First-principles data

We ran HSE on the (20-1) surface of La4CuO7 (C2/m) (ending in O over La, from the bulk band edges) and found that its ionization energy is 5.17 eV.

We ran r2SCAN with HSE06 band edges on V_Te in BaSrAg2Te2F2 (P4mm) (Wyckoff position 1a at (0, 0, 0.81), chemical potentials most favourable to the defect) (remark: further charges may be stable) and found that its E_form (EF at midgap) is 1.99 eV.